Computed values

formula & space group & system & method & remark & result \\
\hline
zircon-type LuVO4 & I41/amd & Ta substituting for Lu, 1 in 6 & r2SCAN+rVV10 & - & net μ_spin per cell 2 μB; largest local magnetic moment (spin contribution) 0.646 μB \\
CdZnO₂ (cadmium zinc oxide) & No. 122 & Cu at the Zn position, 1 in every 8 substituted & DFT-PBEsol & - & net μ_spin per cell 1.074 μB; largest local magnetic moment (spin contribution) 0.588 μB \\
TiS2 & I41/amd & Gd substituting for Ti, 1 in 8 & DFT-PBEsol & doubtful & net μ_spin per cell 6.736 μB; largest local magnetic moment (spin contribution) 6.829 μB \\
Ag₂ZnGeTe₄ & No. 82 & vanadium at the Ge position, 1 in every 4 substituted & r2SCAN+rVV10 & - & net μ_spin per cell 1 μB; largest local magnetic moment (spin contribution) 1.696 μB \\
Cs₃CdCl₅ (cesium cadmium chloride) & No. 140 & Ga at the Cd position, 1 in every 4 substituted & r2SCAN+D3(BJ)-ATM & - & net μ_spin per cell 1 μB; largest local magnetic moment (spin contribution) 0.330 μB \\
Zr₂TiS₆ (zirconium titanium sulfide) & - & neutral vacancy on the S sublattice (next to 2 Ti and 1 Zr) in a sheet, periodic cell with 27 atoms & DFT-PBEsol & - & net μ_spin per cell 2 μB; largest local magnetic moment (spin contribution) 0.470 μB \\
LaOH & No. 216 & P at the O position, 1 in every 8 substituted & mBJ & - & net μ_spin per cell 1 μB; largest local magnetic moment (spin contribution) 0.396 μB \\
NaCaVO₄ (sodium calcium vanadium oxide) & No. 63 & Ti at the vanadium position, 1 in every 4 substituted & DFT-HSE06 & - & net μ_spin per cell 1 μB \\
Hf₂Pt₂AlSb (hafnium platinum aluminum antimonide) & No. 43 & neutral vacancy on the Hf sublattice, periodic cell with 24 atoms & DFT-HSE06 & doubtful & net μ_spin per cell 0.252 μB; largest local magnetic moment (spin contribution) 0.019 μB \\
Sb₃Te₂S & No. 164 & neutral B interstitial, periodic cell with 48 atoms & HSE06+D3(BJ) & doubtful & net μ_spin per cell 0.499 μB; largest local magnetic moment (spin contribution) 0.037 μB \\
SrAgVO₄ (strontium silver vanadium oxide) & No. 11 & Mo at the vanadium position, 1 in every 4 substituted & DFT-PBEsol & doubtful: the moment doesn't fit the electron count, so bands are partly filled on this k-mesh & net μ_spin per cell 0.838 μB; largest local magnetic moment (spin contribution) 0.190 μB \\
Hg₈STe₇ & No. 42 & vanadium at the Hg position (site 2 of 4), 1 in every 16 substituted & DFT-PBEsol & doubtful: the moment doesn't fit the electron count, so bands are partly filled on this k-mesh & net μ_spin per cell 2.802 μB; largest local magnetic moment (spin contribution) 2.229 μB \\